1. Mg₂AsI(11-20) surface (No. 160), 11.2 Å film: PW91 (remark: doubtful: it includes the strain energy of another functional's geometry) surface formation energy 0.30 J/m²
2. MgK₂H₂F₂(001) surface (No. 139), 13.3 Å film: GGA-PBE (remark: doubtful: it includes the strain energy of another functional's geometry) surface formation energy 0.12 J/m²
3. TaInS₂Se₂(001) surface (No. 14), 12.7 Å film: GGA-PBEsol surface formation energy 0.21 J/m²
4. Ta₂AsP(010) surface (No. 44), 3.4 Å film: GGA-PBE surface formation energy 1.75 J/m²
5. Mo₂ZrHfC₄(010) surface (No. 12), 7.9 Å film: GGA-PBEsol surface formation energy 3.13 J/m²
6. SiGeO4 (P21), (100) surface, 4.4 Å film: SevenNet-0 (machine-learned potential) surface formation energy 0.44 J/m²
7. FeB-type TiSi (Pnma), (100) surface, 16.3 Å film: MACE-MPA-0 (machine-learned potential) surface formation energy 2.30 J/m²
8. MoTiN(110) surface (No. 109), 7.4 Å film: r2SCAN+D3(BJ) surface formation energy 3.41 J/m²
9. layered hexagonal AlN(0001) surface, 12.6 Å film: PET-OMat-S (machine-learned potential) surface formation energy 0.75 J/m²
10. BiLi₅(10-10) surface (No. 155), 9.1 Å film: GGA-PBEsol (remark: doubtful: it includes the strain energy of another functional's geometry) surface formation energy 0.51 J/m²
11. SiC (P-6m2), (11-20) surface, 6.2 Å film: GGA-PBEsol (remark: doubtful: it includes the strain energy of another functional's geometry) surface formation energy 2.00 J/m² [experiment: SiC (hexagonal, P63mc): mean surface energy 3 J/m²]
12. B₂NP(11-20) surface (No. 160), 4.3 Å film: r²SCAN (remark: doubtful: it includes the strain energy of another functional's geometry) surface formation energy 1.00 J/m²